DFT results

## ordered Al0.5In1.5O3 in R3
PBE results
computed smallest valence-to-conduction band gap at the same k-point: 1.665 eV

## Na3Cr2FeO6 in C2/m
PBE+U results
unit-cell parameter a: 13.91 angstrom
unit-cell parameter b: 3.047 angstrom
unit-cell edge length c: 6.434 angstrom
angle between the a and c axes of the conventional cell: 107.9 degrees